Crystal  Space group  Functional  High-frequency dielectric constant ε∞ (r2SCAN)  expt.
chalcopyrite cadmium germanium phosphide  I-42d, no. 122  r²SCAN  10.76  electronic permittivity = 9.85 (chalcopyrite)
Ba2PBr  Fd-3m  r²SCAN  5.21  -
monoclinic gallium sesquisulfide  Cc, no. 9  r²SCAN  5.47  Ga2S3 (γ, F-43m): electronic permittivity = 5.8 (298 K, infrared reflectivity)
triclinic PdSe6Br2  P-1, no. 2  r²SCAN  7.88  -
tetragonal (CNCl)4(CCl4)  P-4, no. 81  r²SCAN  2.35  -
tetragonal LaTeBr  P4/nmm, no. 129  r²SCAN  7.77  -
Rb2TiSb2S6  R-3  r²SCAN  7.80  -
rhombohedral diindium triselenide  R3m, no. 160  r²SCAN  7.85  In2Se3 (phase not stated): electronic permittivity = 9.53
rhombohedral Li3AuC4  R32, no. 155  r²SCAN  4.32  -
cubic ordered ZnTe0.75S0.25  P-43m, no. 215  r²SCAN  7.31  -
tetragonal zinc arsenide  P42/nmc, no. 137  r²SCAN  16.16  -
monoclinic Si2O3(SO4)  C2, no. 5  r²SCAN  2.31  -